First-principles data

formula; space group; system; method; remark; result
CaAg₂In₂; Fmmm, no. 69; Ga_{In} (5-fold site), 1 out of 12; LDA; doubtful: it includes the strain energy of another functional's geometry; substitution energy E_sub -0.15 eV
Mn₂Fe₃Ge₃; R3̄m, no. 166; -; rVV10; doubtful; cell volume per atom 12.0 Å³ per atom
(101̄1)-oriented SrMg₂P₂O₈ surface; P3̄, no. 147; 3.9 Å thick; r2SCAN+rVV10; -; ionisation energy 6.83 eV
(101̄1)-oriented Y₃Se₂ surface; R3̄c, no. 167; 11.3 Å thick; rMS-RPBEl; -; electronic DOS in a window of about ±0.2 eV centered on the Fermi energy 0.814 states/eV per atom
TaWSe4; Pmma; sheet, 1 layer; r2SCAN+rVV10; -; cleaving energy 0.39 J m⁻²
Sn5As4P; I4/mmm; (100) surface, 8.0 Å film; r2SCAN+D3(BJ); doubtful; electronic DOS in a window of about ±0.2 eV centered on the Fermi energy 0.396 states/eV per atom
MoGa₃; P4₂/mnm, no. 136; Li_{Ga} (3-fold site), 1 out of 24; r²SCAN; -; "unit-cell parameter a 6.497 Å; length of lattice vector c 7.322 Å; doped-site bond distance d_avg, averaged over the 3 nearest neighbours 2.817 Å; relative change in volume per atom -0.283 %"
MgCu2P2O8; P1; As substituting for P (site 2 of 2), 1 in 8; PBEsol; -; "unit-cell parameter a 4.855 Å; lattice parameter b 5.338 Å; length of lattice vector c 6.334 Å; doped-site bond distance d_avg, averaged over the 4 nearest neighbours 1.706 Å; relative change in volume per atom 1.140 %"